Computed values

With r2SCAN+rVV10, we obtain for a C atom (in a molecule with no bond to the surface; bonded to H and 2 N; C-N 1.32 to 1.36 Å) of intact adsorbed 1,2,4-triazole on α-cristobalite SiO$_2$ (101) with silanol number α$_{OH}$ = 4.9 nm⁻² (single silanols) (areal coverage of 0.61 per square nanometer) a length of the C–H bond of 1.08 Å and a z − z(top heavy atom of the adsorbate-free surface) of 1.5 Å.